Computed values

Boltzmann equation in PET-MAD, on a structure that the potential relaxed and DFT didn't run on AlSiSe3 in P-31m, temperature: 300, grain: 20 finished: mean lattice thermal conductivity in grains of 20 nm at 300 K by the Boltzmann equation in a learned potential = 2.42 W/(m K)
Boltzmann equation in PET-MAD, on a structure that the potential relaxed and DFT didn't run on ZnGaAsS in R3m, temperature: 300, grain: 20 finished: mean lattice thermal conductivity in grains of 20 nm at 300 K by the Boltzmann equation in a learned potential = 3.80 W/(m K)
Boltzmann equation in PET-MAD, on a structure that the potential relaxed and DFT didn't run on La2Sn2O7 in Fd-3m, temperature: 300, grain: 20 finished: mean lattice thermal conductivity in grains of 20 nm at 300 K by the Boltzmann equation in a learned potential = 2.43 W/(m K)
Boltzmann equation in PET-MAD, on a structure that the potential relaxed and DFT didn't run on Bi4O7 in P-1, temperature: 300, grain: 20 finished: mean lattice thermal conductivity in grains of 20 nm at 300 K by the Boltzmann equation in a learned potential = 0.872 W/(m K)
Boltzmann equation in PET-OMat, on a structure that the potential relaxed and DFT didn't run on MgCO3 in R-3c, temperature: 300, grain: 20 finished: mean lattice thermal conductivity in grains of 20 nm at 300 K by the Boltzmann equation in a learned potential = 7.56 W/(m K)
Boltzmann equation in PET-MAD, on a structure that the potential relaxed and DFT didn't run on GaSe in P6_3mc, temperature: 300, grain: 20 finished: mean lattice thermal conductivity in grains of 20 nm at 300 K by the Boltzmann equation in a learned potential = 3.45 W/(m K)